Relaxed structures from a DFT study of the reaction SiH2I2* → SiH2I* + I* on Si-terminated TaSi2(10-12) precovered with 6.5 I per nm²

They can include metastable forms and reference structures, such as a clean host or a free molecule. Learned potentials proposed many of the starting structures, and made any amorphous part.

A slab (I10Si60Ta27), relaxed in rev-vdW-DF2 with the first 45 atoms held:
97
Lattice="14.3049 0 0 -4.6427 10.6756 0 0 0 25" pbc="T T F"
Si 10.787 1.638 6
Si 6.519 2.264 6.038
Si -0.298 5.197 6
Si 9.74 5.822 6.038
Si 2.923 8.755 6
Si -1.344 9.381 6.038
Si 13.721 0.529 6.488
Si 2.636 4.087 6.488
Si 5.857 7.646 6.488
Ta 8.317 0.564 6.88
Si 4.068 1.101 6.86
Ta 11.538 4.123 6.88
Si 7.289 4.66 6.86
Ta 0.454 7.681 6.88
Si 10.509 8.218 6.86
Ta 0.257 3.004 7.31
Ta 3.478 6.563 7.31
Ta 6.698 10.121 7.31
Ta 1.67 0.107 7.74
Ta 4.891 3.665 7.74
Ta 8.112 7.224 7.74
Si 9.069 3.049 7.759
Si -2.015 6.607 7.759
Si 1.205 10.166 7.759
Si 12.182 1.921 8.132
Si 1.098 5.48 8.132
Si 4.319 9.038 8.132
Si 6.761 2.045 8.581
Si 2.493 2.671 8.62
Si 9.981 5.604 8.581
Si 5.714 6.229 8.62
Si -1.103 9.162 8.581
Si 8.935 9.788 8.62
Si 9.695 0.936 9.069
Si -1.389 4.494 9.069
Si 1.831 8.053 9.069
Si 0.042 1.508 9.442
Si 3.263 5.067 9.442
Si 6.483 8.625 9.442
Ta 4.291 0.971 9.461
Ta 7.512 4.53 9.461
Ta 10.733 8.088 9.461
Ta 10.536 3.411 9.891
Ta -0.548 6.97 9.891
Ta 2.672 10.528 9.891
Ta 11.95 0.521 10.273
Si 5.067 3.482 10.315
Ta 0.858 4.091 10.281
Si 8.275 6.991 10.315
Ta 4.088 7.639 10.289
Si -2.813 10.566 10.303
Si 8.214 2.323 10.69
Si 11.404 5.858 10.68
Si 0.33 9.419 10.701
Si 12.77 3.102 11.14
Si 4.91 10.198 11.134
Si 2.606 2.421 11.159
Si 1.707 6.641 11.178
Si 9.091 9.541 11.209
Si 5.909 6.06 11.314
Si 5.749 1.342 11.664
Si 8.945 4.888 11.718
Si -2.146 8.487 11.711
Ta 0.236 1.421 11.971
Ta 6.723 8.551 11.992
Ta 3.51 4.983 12.086
Si -0.65 5.432 12.203
Si 2.557 9.037 12.203
Si 10.404 1.915 12.269
Ta 3.334 0.248 12.379
Ta 6.591 3.808 12.377
Ta 9.805 7.348 12.354
Ta 7.954 0.922 12.844
Ta 11.198 4.452 12.848
Si 12.2 0.257 12.879
Si 1.089 3.805 12.92
Si 4.29 7.479 12.933
Ta 0.094 7.992 12.921
Si 4.127 2.64 12.991
Si -3.665 9.915 13.039
Si 7.478 6.338 13.257
Si -2.165 6.761 13.542
Si 5.035 9.836 13.539
Si 0.971 10.329 13.5
Si 12.832 2.542 13.679
Si 8.857 3.297 13.743
Si 1.715 6.094 13.763
I 5.039 4.3 14.73
I 2.766 1.198 15.1
I 10.003 8.584 15.072
I 6.744 0.705 15.485
I 11.826 5.275 15.627
I 6.707 7.175 15.667
I -0.219 8.356 15.746
I 12.971 1.733 16.099
I 1.888 5.304 16.215
I 8.641 3.607 16.302
